First-principles data

[transition-state theory on rev-vdW-DF2//r2SCAN+rVV10] H-terminated Si₀.₅Ge₀.₅(100)-(2×1) (one H per dimer atom), reaction Si-H* + HfCl4 → Si-Cl* + HfHCl3, 1.22 nm² periodic slab, gas held at 10 Pa (remark: this method missed its lab check on sticking probabilities; one random arrangement of the alloy): activation energy for reaction out of the adsorbed state from the Arrhenius equation at 250 °C = 1.07 eV, decadic logarithm of the rate coefficient in s⁻¹ for reaction out of the adsorbed state at 250 °C = 1.8, log10 of the reverse rate constant in s⁻¹ at 250 °C = 11.3, log10 of the reaction probability per surface collision at 250 °C = -11.3